compound & symmetry & theory & remark & result \\
\hline
rhombohedral Cu$_{4}$CaAs$_{2}$ & R-3m & LDA & - & density of states within about 0.2 eV of the Fermi energy 0.210 states/eV per atom \\
Bi2S2Se & Immm & GGA-PBEsol & doubtful & electron band mass 0.16 m_0 \\